{"formula": "Sr4Cu4SOSe2F4", "sg": "I4mm, no. 107", "xc": "SCAN+rVV10", "mean electron mass [m_e]": 0.34}
{"formula": "Co2Si", "sg": "Pnma, no. 62", "case": "Fe(Si), x_Fe = 12.5%", "xc": "r²SCAN", "density of states within about 0.4 eV of the Fermi level [states/eV per atom]": 0.699, "spin polarisation near the Fermi level [%]": -29.38, "net spin moment of the cell [μB]": 16.16, "largest spin moment on one atom [μB]": 2.858}
{"formula": "Y2NbIr4Si3", "sg": "P-4m2, no. 115", "case": "Ga(Si) (5-fold site), 1 in every 12 substituted", "xc": "r²SCAN", "substitution energy [eV]": 0.97}
{"formula": "SrPb2O2Cl2", "sg": "C2/m, no. 12", "case": "neutral V(O), 28 atoms per supercell, pure elements as reference", "xc": "MACE-MPA-0 (machine-learned potential)", "remark": "doubtful: it includes the strain energy of another functional's geometry", "defect formation energy [eV]": 4.13}
{"formula": "W2Sn2S7Se", "sg": "Cm, no. 8", "xc": "r²SCAN", "lattice constant a [Å]": 12.92, "lattice constant b [Å]": 6.877, "lattice constant c [Å]": 7.581}
{"formula": "Sr6In2NF", "sg": "Fm-3m, no. 225", "case": "Ga(In), 1 in every 8 substituted", "xc": "GGA-PBEsol", "substitution energy [eV]": 0.41}
{"formula": "VW3CN3", "sg": "P3m1, no. 156", "case": "(11-20) surface, slab thickness = 5.7 Å", "xc": "r²SCAN", "surface energy [J/m2]": 2.71}
{"formula": "HgZn4Te5", "sg": "I-4m2, no. 119", "case": "(100) surface, slab thickness = 4.4 Å", "xc": "WC", "ionization energy [eV]": 5.19}
{"formula": "WPd3", "sg": "Pmmn, no. 59", "case": "(100) surface, slab thickness = 4.5 Å", "xc": "r2SCAN+SOC", "theoretical band gap [eV]": 0.00}
{"formula": "In2HfCl2Br4", "sg": "C2/m", "case": "(001) surface, 6.0 Å film", "xc": "GGA-PBEsol", "electron affinity [eV]": 3.77}
{"formula": "A15 Nb3Te", "case": "Y(Nb), 1 in every 24 substituted", "xc": "r²SCAN", "density of states within about 0.4 eV of the Fermi level [states/eV per atom]": 0.491}
{"formula": "LaNbMnGe2", "sg": "I-4m2, no. 119", "xc": "HSE06", "remark": "doubtful: it includes the strain energy of another functional's geometry", "energy of formation [eV/atom]": -0.55}
{"formula": "CaBiO3", "sg": "P2_1/c, no. 14", "case": "(010) surface, slab thickness = 9.0 Å", "xc": "r2SCAN+D3(BJ)", "theoretical smallest direct gap [eV]": 1.331}
{"formula": "LaAgAl4Ge2", "sg": "R-3m, no. 166", "case": "neutral Ge(Al) (4-fold site), 32 atoms per supercell, pure elements as reference", "xc": "SevenNet-0 (machine-learned potential)", "defect formation energy [eV]": 0.34}
{"formula": "CaAu4Cd2", "sg": "I4/mmm", "case": "(100) surface, 3.5 Å film", "xc": "HSE12", "theoretical band gap [eV]": 0.00}
{"formula": "RuRhPt2Al4", "sg": "P4mm, no. 99", "case": "(110) surface, slab thickness = 8.7 Å", "xc": "r2SCAN+SOC", "theoretical band gap [eV]": 0.00}